{"formula": "K6SnI8", "sg": "Fm-3m", "xc": "r2SCAN+rVV10", "atomic volume [A^3/atom]": 45.0}
{"formula": "Mg2Pt4Al3", "sg": "Cmce", "xc": "r2SCAN meta-GGA", "ρ × λ (worst axis) [×10⁻¹⁶ Ω m²]": 21.4}
{"formula": "DyIrSi", "sg": "Pnma", "xc": "r2SCAN meta-GGA", "Fermi-level DOS including spin-orbit effects [per eV per atom]": 0.34}
{"formula": "orthorhombic TlI", "xc": "r2SCAN+rVV10", "Tl 6s PDOS per atom integrated over occupied states": 1.9, "occupied Tl 6s band centre relative to the VBM [eV]": -4.11, "Tl 6p PDOS per atom integrated over occupied states": 1.0, "I 5p PDOS per atom integrated over occupied states": 5.2, "occupied I 5p band centre relative to the VBM [eV]": -1.44}